Calculated properties

compound & case & functional & widest Br–Si–H angle [deg] & angle F-Si-H [deg] \\
\hline
gaseous SiHFBr2⁺ & doublet, cation of: dibromofluorosilane & ωB97X-D3(BJ) & 116 & 115 \\